Calculated properties

[transition-state theory on r2SCAN+rVV10] a-SiO2 (4.1 OH/nm²), tetrakis(dimethylamido)titanium adsorbed on a full inhibitor layer of bis(dimethylamino)dimethylsilane (bound by SiMe2(NMe2)2 + H* → SiC4H12N* + C2H7N; 2.1 per nm²), less one molecule per cell,, surface cell area 1.45 nm² (remark: not checked against measurements; one patch of a glass that a learned potential made; the reference layer relaxed to a lower form; the slab has a lower form; with estimated vibrations): kB T² d ln k_des/dT for molecular desorption at 250 °C = 0.65 eV, log10(A_des / s⁻¹) for molecular desorption at 250 °C = 18.8, log10 of the rate coefficient for molecular desorption in s⁻¹ at 150 °C = 11.1, log10 of the rate coefficient for molecular desorption in s⁻¹ at 250 °C = 12.6